Simulation summary

[r²SCAN-D4//ωB97X-D3(BJ)] gas-phase ion-pair formation e⁻ + TiCpF → TiCp⁺ + F⁻ + e⁻ (remark: not checked against measurements): thermodynamic threshold energy at 0 K = 9.03 eV
[r²SCAN] asymmetric 35.4° Σ27 (1 -4 1)/(-11 -4 5) CSL boundary containing Ni in place of Al in CsCl-type NiAl, energetically preferred among the arrangements tried, N_antisite/A = 7.66 nm⁻² (remark: not checked against measurements; may depend on the cell's size): mean segregation energy per antisite atom (segregated state minus substitutional state in bulk NiAl) = -0.39 eV
[B2GP-PLYP-D3(BJ)//ωB97X-D3(BJ)] gas-phase dissociative ionization e⁻ + PMe2(NHtBu) → PMe(NHtBu) + CH3⁺ + 2 e⁻ (remark: not checked against measurements): thermodynamic threshold energy at 0 K = 12.62 eV
[r²SCAN] amorphous InGaZnO_x (In/Ga/Zn molar ratio 1/3/2), O atom (bonded to 2 In and 1 Ga; 3.00 Å from the defect) at an O vacancy holding two H (charge +2; as one H on metal and a hydroxyl; the missing O was bonded to 2 In and 1 Ga; nearest metals Ga at 1.9 Å, In at 2.1 Å, In at 2.2 Å, Ga at 3.2 Å and Ga at 3.2 Å) (remark: not checked against measurements; a learned potential made the glass; without the cell's charged background, about 0.2 eV higher per unit of positive charge; with the core hole its sign may differ): initial-state O 1s binding energy relative to the average for oxygen in the defect-free film = 0.19 eV, initial-state ΔBE(O 1s) vs. the same atom without the defect = 0.17 eV
[HSE] lanthanum nickel carbide (space group Amm2), r²SCAN geometry, a < b < c setting: areal ballistic conductance for transport normal to the (111) plane = 0.452 ×10¹⁵ S/m²
[r²SCAN on HSE06 geometries] C (space group Fd-3m), O on C's site next to a vacancy of C, charge -2, spin 1, about Cs symmetry, nucleus: C with 4 C at 1.53 to 1.55 Å, 2.43 Å from the atom with the most spin (remark: in a test radical the isotropic part was over 25% off the all-electron value): isotropic ¹³C hyperfine coupling constant = 15.9 MHz, anisotropic ¹³C HFC A_aniso (A∥ = A_iso + 2A_aniso) = 1.99 MHz
[PBE0-D3(BJ)] the gas-phase reaction [Ga(SiH3)3]2 → 2 Ga(SiH3)3 (remark: not checked against measurements): enthalpy change of dissociation at 298 K = 110.2 kJ/mol, ΔS of reaction at T = 298 K and p = 1 bar = 233 J/(mol K)
[a mean-field microkinetic model on optB88-vdW//rev-vdW-DF2 (worse than guessing on published processes)] thermal ALD of CoAl on Al/Co-terminated CoAl(110) from CoCp2, then Al(CH3)3, then H2, doses: 10 Pa for 2 s then 100 Pa for 10 s then 100 Pa for 10 s, with 5 s purges (remark: this model missed its lab check; the model has no sink for the precursor's carbon, so any that stays limits growth; no growth of CoAl, with solid C favoured; that may be false, as this functional puts deposition too far uphill): net Al atom uptake per ALD cycle at 100 °C = 0.00 atoms/nm², net Co atom uptake per ALD cycle at 100 °C = 0.00 atoms/nm², net Al atom uptake per ALD cycle at 300 °C = 0.00 atoms/nm², net Co atom uptake per ALD cycle at 300 °C = 0.00 atoms/nm²
[harmonic transition-state theory on r²SCAN+rVV10//rev-vdW-DF2] the reaction SiN* → N* + Si* on Ni-terminated δ-Ni2Si(100) (axes b < a < c) (remark: the same calculation in rev-vdW-DF2 missed its lab check on barriers; the surface itself rearranges): base-10 logarithm of the per-site reverse rate constant in s⁻¹ at 300 °C and unit coverages = 7.8
[RPBE] single Al adatom on Al(111) at +1.5% biaxial strain (remark: the same calculation in r2SCAN+rVV10 missed its lab check on metal adatoms): adsorption energy relative to the free atom (negative = bound) = -2.539 eV
[DD-PBE0 on HSE06 geometries] hexagonal gallium nitride, iron on the gallium site, charge 0, spin 5/2, about C3v symmetry, nucleus: N with 3 Ga at 1.94 to 1.95 Å and 1 Fe at 1.96 Å, 1.96 Å from the atom with the most spin, mean of 3 alike: isotropic hyperfine parameter A_iso of ¹⁴N = 4.63 MHz, dipolar hyperfine coupling T of ¹⁴N (A∥ = A_iso + 2T) = 1.02 MHz, ¹⁴N nuclear quadrupole coupling constant = -0.77 MHz, N↑ − N↓ in the atom's Voronoi cell = 0.173 electrons
[CCSD(T)//ωB97X-D3(BJ)] gas-phase dissociative ionization e⁻ + Fe(C4H6) → Fe + 1,3-C4H6⁺ + 2 e⁻, ligand: butadiene (remark: not checked against measurements): thermodynamic threshold energy at 0 K = 9.96 eV